Calculated properties

galena (PbS), (0 0 1) facet, 11.8-Å-thick slab; LAK; valence band maximum below the vacuum level: 4.64 eV [lab value: PbS (Fm-3m): ionisation energy 5 eV (photoemission threshold)]
scheelite-type NaReO4, (0 0 1) facet, 5.8-Å-thick slab; DFT (r2SCAN); valence band maximum below the vacuum level: 8.38 eV